Simulation summary

TiOsIrAl (space group #216) by PET-OMAD-S+D3(BJ) (machine-learned potential) (remark: without LO-TO splitting) => top optical phonon 344 cm-1
Hf2GaC (space group R-3m), -0.75% uniaxial strain along [11-20] by r²SCAN => volume 16.1 Å³/atom
AgCuSb (space group F-43m), -3% biaxial strain in the (001) plane by r²SCAN => lowest optical phonon at the zone centre (negative if imaginary) 90.84 cm⁻¹
Ga2Te3 (space group #109), (001) in-plane biaxial strain of -0.75% by PBEsol (remark: doubtful) => mean electronic relative permittivity 8.469, long-wavelength refractive index (mean over directions) 2.910